Simulation summary

Formula; Symmetry; Method; Result
strontium scandium silver telluride SrScAgTe3; Cmcm; MACE-MPA-0+D3(BJ) (machine-learned potential); minimum optical phonon frequency ω_min at the Γ point (imaginary modes negative) 39.97 cm-1
magnesium potassium chloride MgKCl3; R-3; HSE06; theoretical direct gap E_g,dir 6.706 eV
C14H24N2NiO15P4; C2/c; r2SCAN; net magnetic moment μ 0.03 μB/atom
AgBiSb2Te4; Cmmm; MACE-MPA-0 (machine-learned potential); volume 31.1 Å³ per atom